Computed values

* Ta7Mo in R-3m, (11-20) surface, 11.5 Å thick film: SOGGA work function 4.76 eV
* Y6AsN2S2 in C2/m, (110) surface, 15.9 Å thick film: r²SCAN work function 2.79 eV
* YNi2CuGa4 in R-3m, (11-20) surface, 4.1 Å thick film: PBEsol work function 4.37 eV
* RuIrCu in P4/nmm, (101) surface, 10.4 Å thick film: HSE06 work function 4.64 eV
* ScHf4Rh5 in P4/mmm, (101) surface, 6.3 Å thick film: PBEsol work function 4.10 eV
* BaPd2Sb2, (100)-oriented film, thickness ≈ 7 Å: optB88-vdW work function 3.81 eV
* YNi2Cu4 in I4/mmm, (101) surface, 3.8 Å thick film: HSE12s+SOC work function 4.51 eV
* Hf3Cu in P4/mmm, (110) surface, 4.4 Å film: rev-vdW-DF2 work function 4.09 eV
* Mg3PdAu in Cmcm, (010) surface, 7.9 Å film: r²SCAN work function 3.25 eV
* VMo2, (010) film, about 11 Å thick ({110} on the underlying cubic axes), with Nb for the outermost V: r²SCAN work function 4.63 eV
* Y6Rh5Cu in Cmmm, (010) surface, 14.3 Å film: r²SCAN work function 3.41 eV
* BaPtIn3 in P4/nmm, (100) surface, 4.8 Å thick film: PBEsol work function 3.13 eV
* SnSi6C in Cm, (010) surface, 9.1 Å thick film: rev-vdW-DF2 work function 4.84 eV
* NbW2S5Te in Cm, two-dimensional (2D) nanosheet, 1-layer slab: r2SCAN+D3(BJ) (remark: doubtful) work function 5.34 eV
* ordered TaW4.5Mo0.5, (10-10)-oriented film, ≈8-Å-thick layer, film plane {211} in the underlying cubic frame, outermost W exchanged for Re: r²SCAN work function 4.43 eV
* hcp Sn in P63/mmc, (11-20) surface, 11.8 Å film: r²SCAN work function 4.18 eV; vs measured: Sn (phase not stated): work function 4.42 eV (polycrystal, not well substantiated, contact potential difference)
* Ta4CoP in P4/mcc, (101) surface, 3.8 Å thick film: r²SCAN work function 4.11 eV
* Mg2InBi in Pmmn, (001) surface, 10.5 Å thick film: LDA work function 3.58 eV
* YNiSiN in P4/nmm, (100) surface, 5.4 Å thick film: mBEEF work function 3.54 eV
* CuSbSe in Pnma, (010) surface, 10.2 Å thick film: TASK work function 4.82 eV
* MgHfPtPd in F-43m, (110) surface, 6.8 Å film: PBEsol work function 4.17 eV
* AgAuPdSn in F-43m, (110) surface, 18.4 Å thick film: PBEsol work function 4.61 eV
* ZrTi5 in P-62m, (10-10) surface, 13.3 Å thick film: r²SCAN work function 3.22 eV
* CaIr2GaSi in P4/nmm, (100) surface, 4.1 Å film: HSE06 work function 3.81 eV
* Ta2AgAl3 in P63/mmc, (10-10) surface, 13.4 Å film: r²SCAN work function 4.27 eV
* TiNb3Ga2 in Cmmm, (100) surface, 10.7 Å thick film: HSE06 work function 3.99 eV
* LaHg2 in P6/mmm, (11-20) surface, 12.5 Å thick film: rev-vdW-DF2 work function 4.02 eV
* Hf2CrB6 in P6/mmm, (10-10) surface, 4.6 Å thick film: HSE06 (remark: doubtful) work function 4.27 eV
* Au3Ag2CuIn2 in Cm, (010) surface, 6.0 Å film: PBEsol work function 4.48 eV
* Ta5Co in Cmmm, (010) surface, 13.3 Å thick film: PBEsol work function 4.71 eV
* VCr8 in I4/mmm, (110) surface, 12.0 Å thick film: LDA work function 4.46 eV
* TaRu2In in P4/mmm, (110) surface, 4.5 Å thick film: PBEsol work function 4.62 eV